| formula | symmetry | theory | electronic permittivity in HSE06 | observed |
|---|---|---|---|---|
| lithium peroxide (Li$_{2}$O$_{2}$) | #174 | HSE06, on the structure from r²SCAN | 2.69 | - |
| Ti$_{4}$Ta$_{2}$O$_{13}$ | #15 | HSE06, on the structure from r²SCANh | 5.47 | - |
| Gd$_{3}$Au$_{5}$O$_{12}$ | #15 | HSE06, on the structure from r²SCAN | 5.51 | - |
| perovskite calcium titanate | #62 | HSE06, on the structure from r²SCAN | 5.05 | electronic permittivity = 6 (square of refractive index) |
| CuTaMoO$_{6}$ | #4 | HSE06, on the structure from r²SCAN | 6.61 | - |
| Ti$_{3}$SnO$_{8}$ | #12 | HSE06, on the structure from B3LYP | 3.91 | - |
| CaB2O4 | Pbcn | HSE06, on the structure from r²SCAN | 2.65 | - |
| vanadium dioxyfluoride (VO$_{2}$F) | #35 | HSE06, on the structure from r²SCAN+U | 3.74 | - |
| Cu$_{2}$MgTiO$_{4}$ | #10 | HSE06, on the structure from r²SCAN+U | 5.40 | - |
| Mg4Se3S | R3m | HSE06, on the structure from r²SCAN+rVV10 | 5.69 | - |
| TiSn$_{3}$O$_{5}$ | #146 | HSE06, on the structure from r²SCAN+rVV10 | 5.64 | - |
| PbSc2O4 | Pnma | HSE06, on the structure from B3LYP | 5.20 | - |
| GdAgO$_{3}$ | #57 | HSE06, on the structure from r²SCAN | 5.62 | - |
| calcium peroxide (CaO$_{2}$) | #15 | HSE06, on the structure from r²SCAN | 2.98 | - |
| GdAu$_{3}$O$_{6}$ | #15 | HSE06, on the structure from HSEsol | 5.54 | - |
| CrMo$_{7}$Te$_{16}$ | #187 | HSE06, on the structure from r²SCAN+rVV10 | 15.79 | - |
| vanadium monoxide (VO) | #59 | HSE06, on the structure from r²SCAN+U | 5.51 | - |
| Sn4Si2Se3S5 | P1 | HSE06, on the structure from r²SCAN+rVV10 | 7.80 | - |
| SrZn(CN$_{2}$)$_{2}$ | #62 | HSE06, on the structure from r²SCAN+rVV10 | 3.24 | - |
| Sm$_{8}$Si$_{4}$O$_{14}$Te$_{5}$Se | #141 | HSE06, on the structure from r²SCANh | 5.79 | - |
| FeAuO$_{2}$ | #166 | HSE06, on the structure from r²SCAN+U | 8.60 | - |
| MgTiMoO$_{6}$ | #143 | HSE06, on the structure from r²SCANh | 4.48 | - |
| CuGaTi$_{2}$O$_{6}$ | #12 | HSE06, on the structure from r²SCAN | 4.14 | - |
| lithium metaborate (LiBO$_{2}$) | #36 | HSE06, on the structure from r²SCAN | 2.40 | - |
| Be2Al3BS8 | P-4 | HSE06, on the structure from r²SCAN | 4.81 | - |
| CsCdAuTe$_{2}$ | #66 | HSE06, on the structure from r²SCANh | 5.46 | - |
| La$_{2}$Ti$_{4}$O$_{11}$ | #4 | HSE06, on the structure from r²SCAN | 5.51 | - |
| Gd$_{2}$ZrO$_{5}$ | #63 | HSE06, on the structure from r²SCAN | 3.54 | - |
| NaGa2(N3)N2 | Cmc21 | HSE06, on the structure from r²SCAN | 3.65 | - |
| ordered Mg$_{0.25}$Cd$_{0.25}$Zn$_{0.5}$P | #4 | HSE06, on the structure from r²SCAN | 11.41 | - |
| tetragonal rutile tin dioxide | - | HSE06, on the structure from r²SCAN | 3.92 | electronic permittivity = 3.9 (rutile) |
| MnNbTe | #216 | HSE06, on the structure from r²SCAN+rVV10 | 23.31 | - |